First-principles data

r²SCAN run on Tb2MgGa2 (P4/mbm) finished: modulus of rigidity (G) = 42 GPa, modulus of elasticity = 104 GPa
r²SCAN run on hexagonal Sn2CoZr6 (P-62m, hexagonal) finished: modulus of rigidity (G) = 60 GPa, modulus of elasticity = 153 GPa
r²SCAN run on Ba3Zn3(TeO6)(PO4)2 (P321) finished: modulus of rigidity (G) = 37 GPa, modulus of elasticity = 97 GPa
r²SCAN run on tetragonal Au4Cu3Mg (I4/mmm, tetragonal) finished: modulus of rigidity (G) = 29 GPa, modulus of elasticity = 82 GPa
r²SCAN run on monoclinic WNbTiBi5O15 (Cc, monoclinic) finished: modulus of rigidity (G) = 51 GPa, modulus of elasticity = 121 GPa
r²SCAN+rVV10 run on tetragonal BeSO4 (I-4, tetragonal) finished: modulus of rigidity (G) = 38 GPa, modulus of elasticity = 86 GPa
r²SCAN+rVV10 run on rhombohedral Ga2SbP (R3m, rhombohedral) finished: modulus of rigidity (G) = 42 GPa, modulus of elasticity = 105 GPa
r²SCAN run on monoclinic Rh2Y2Si (C2/c, monoclinic) finished: modulus of rigidity (G) = 33 GPa, modulus of elasticity = 89 GPa
r²SCAN run on monoclinic TiScLaSrO6 (Pc, monoclinic), spin-paired calculation finished: modulus of rigidity (G) = 92.4 GPa, modulus of elasticity = 236 GPa
GGA-PBEsol run on rhombohedral ZrUC2 (R-3m, rhombohedral) finished: modulus of rigidity (G) = 116 GPa, modulus of elasticity = 296 GPa
r²SCAN+rVV10 run on tetragonal BiAgOSe (P4/nmm, tetragonal) finished: modulus of rigidity (G) = 38 GPa, modulus of elasticity = 98 GPa
r²SCAN+rVV10 run on Pb15CoS48 (Cm) finished: modulus of rigidity (G) = 10 GPa, modulus of elasticity = 26 GPa
r²SCAN+rVV10 run on Ti3Tc2Ag (P4/mmm) finished: modulus of rigidity (G) = 66 GPa, modulus of elasticity = 176 GPa
r²SCAN run on tetragonal Ru3Zr2Y (P4/mmm, tetragonal) finished: modulus of rigidity (G) = 77 GPa, modulus of elasticity = 199 GPa
r²SCAN run on tetragonal RuPd23Sr8O32 (I-4m2, tetragonal) finished: modulus of rigidity (G) = 70 GPa, modulus of elasticity = 184 GPa
r²SCAN run on orthorhombic Sc2YS4 (Cmcm, orthorhombic) finished: modulus of rigidity (G) = 48 GPa, modulus of elasticity = 121 GPa
r²SCAN run on cubic Rh6Sc2P (Fm-3m, cubic) finished: modulus of rigidity (G) = 65 GPa, modulus of elasticity = 175 GPa
r²SCAN run on cubic Ce4Sb3 (I-43d, cubic) finished: modulus of rigidity (G) = 33 GPa, modulus of elasticity = 82 GPa
r²SCAN+rVV10 run on α-V2O5 (Pmmn, orthorhombic) finished: modulus of rigidity (G) = 40 GPa, modulus of elasticity = 102 GPa
r²SCAN run on rhombohedral W9C4 (R32, rhombohedral) finished: modulus of rigidity (G) = 177 GPa, modulus of elasticity = 454 GPa
r²SCAN run on monoclinic Nb4Bi5AgO18 (Cm, monoclinic) finished: modulus of rigidity (G) = 50 GPa, modulus of elasticity = 119 GPa
r²SCAN+rVV10 run on olivine-type Al2MgS4 finished: modulus of rigidity (G) = 39 GPa, modulus of elasticity = 100 GPa
r²SCAN run on tetragonal MnCd4Te5 (I-4, tetragonal) finished: modulus of rigidity (G) = 14 GPa, modulus of elasticity = 37 GPa
r²SCAN run on RbLaF4 (Pnma) finished: modulus of rigidity (G) = 26 GPa, modulus of elasticity = 67 GPa